DFT results

Compound  Case  Functional  Remark  Result
interstitial hydrogen near the interface between amorphous SiO2 and the underlying amorphous InGaZnO4  0.9 Å into the amorphous InGaZnO4 from interface 1, bonded to 1 O at charge +1, bonded to 2 Ga at charge -1  HSE06  one site in one model  net magnetic moment (spin only) in charge state -1 0.00 μB; shortest bond length of the H atom, to Ga, charge state -1 1.661 Å; IAO charge on the hydrogen atom (q = -1) -0.20 e
H at an interstitial site near the interface between (001)-oriented silicon and its SiO2 overlayer in model 3  5.6 Å into the amorphous SiO2 from interface 1, bonded to 1 O at charge +1, bonded to 1 Si at charge -1  HSE06  one site in one model  net magnetic moment (spin only) in charge state 0 1 μB; IAO charge on the hydrogen atom (q = 0) 0.01 e; peak single-atom spin from Hirshfeld population analysis, on H, in the 0 charge state 0.75 μB
interstitial C near the interface of SiO2 on the polar faces of 4H-SiC  0.6 Å into the amorphous SiO2 from interface 2, the C face, (000-1), of 4H-SiC against SiO2, bonded to 1 C + 2 O at charge +2, bonded to 1 C + 1 H + 1 O + 1 Si at charge -2  HSE06  one site in one model; the defect moves or rebonds away from this site  net magnetic moment (spin only) in charge state -2 0.00 μB; shortest bond length of the C atom, to H, charge state -2 1.103 Å; IAO charge on the carbon atom (q = -2) -0.23 e